Calculations on a C interstitial defect neighboring substitutional Ge in diamond cubic silicon (charge -1, spin 1/2, about Cs symmetry, nucleus: Si with 1 C at 1.76 Å and 2 Si at 2.28 Å, with the most spin) with DFT-HSE06 (remark: the isotropic part lacks core polarization) yield an isotropic ²⁹Si hyperfine parameter A$_{iso}$ of -125 MHz and an A$_{dip}$(²⁹Si) (A∥ = A$_{iso}$ + 2A_dip) of -42.4 MHz.
With DFT-HSE06, we obtain for the C vacancy neighboring a Ti dopant on a Si site in 4H-silicon carbide (4H polytype, charge -1, spin 1/2, on the hexagonal site of C and the quasi-cubic site of Si, about Cs symmetry, nucleus: Si with 3 C at 1.90 to 1.91 Å and 1 Ti at 2.63 Å, 2.63 Å from the atom with the most spin) (remark: the isotropic part lacks core polarization) an isotropic ²⁹Si hyperfine parameter A$_{iso}$ of 34.8 MHz and an A$_{dip}$(²⁹Si) (A∥ = A$_{iso}$ + 2A_dip) of 1.79 MHz.
Calculations on a P dopant on a N site in beta-silicon nitride (charge +1, spin 1/2, on the N site with 3 Si at a mean 1.73 Å, about C3h symmetry, nucleus: Si with 4 N at 1.72 to 1.73 Å, 4.38 Å from the atom with the most spin, mean of 6 alike) with DD-PBE0 on HSE06 geometries (remark: this charge is never the stable one; the isotropic part lacks core polarization) yield an isotropic ²⁹Si hyperfine parameter A$_{iso}$ of -0.61 MHz and an A$_{dip}$(²⁹Si) (A∥ = A$_{iso}$ + 2A_dip) of -0.24 MHz.
With DD-PBE0 on HSE06 geometries, we obtain for Sc on Si's site in alpha-quartz SiO2 [P3221] (charge 0, spin 1/2, about C1 symmetry, nucleus: Si with 4 O at 1.59 to 1.63 Å, 4.18 Å from the atom with the most spin) (remark: HSE06, which gave the structure, may spread the hole too far; the isotropic part lacks core polarization) an isotropic ²⁹Si hyperfine parameter A$_{iso}$ of 1.54 MHz and an A$_{dip}$(²⁹Si) (A∥ = A$_{iso}$ + 2A_dip) of -0.25 MHz.
With DD-PBE0 on HSE06 geometries, we obtain for the Hf vacancy in zircon-type hafnium silicate (charge -1, spin 1/2, about C1 symmetry, nucleus: Si with 4 O at 1.61 to 1.69 Å, 1.69 Å from the atom with the most spin) (remark: this charge is never the stable one; the isotropic part lacks core polarization) an isotropic ²⁹Si hyperfine parameter A$_{iso}$ of 33.0 MHz and an A$_{dip}$(²⁹Si) (A∥ = A$_{iso}$ + 2A_dip) of -1.02 MHz.
Calculations on a H interstitial defect neighboring the Si vacancy in Si$_2$N$_2$O (disilicon dinitride oxide) [Cmc2$_1$, no. 36] (charge -2, spin 1/2, about C1 symmetry, nucleus: Si with 3 N at 1.63 to 1.77 Å and 1 O at 1.67 Å, 4.58 Å from the atom with the most spin) with DD-PBE0 on HSE06 geometries (remark: the isotropic part lacks core polarization) yield an isotropic ²⁹Si hyperfine parameter A$_{iso}$ of -6.14 MHz and an A$_{dip}$(²⁹Si) (A∥ = A$_{iso}$ + 2A_dip) of -0.74 MHz.